Calculated properties

We ran WC on the (101) face of iron distannide (space group I4/mcm) (slab thickness = 10.2 Å) (remark: not the ground state; doubtful: it includes the strain energy of another functional's geometry) and found that its surface energy per unit area is 0.9 J/m². When a neutral magnesium interstitial ($\mathrm{Mg_{i}}$) in MgZnSe$_2$ (space group R$\bar{3}$m) (relative to the pure elements, supercell of 28 atoms) is calculated with DFT (PBE) (remark: doubtful: it includes the strain energy of another functional's geometry), the formation energy is 0.1 eV. When the (001) face of iron(III) tantalate (space group P2$_1$/c) (slab thickness = 7.6 Å) is calculated with DFT (PBEsol) (remark: not the ground state), the total magnetic moment per atom is 0.6 Bohr magnetons per atom. We ran DFT (PBE) on the (110) surface of TiMoNi4 (space group C2/m) (5.0 Å film) and found that its near-Fermi-level density of states (DOS, window half-width ≈ 0.2 eV) is 1.239 states/eV per atom.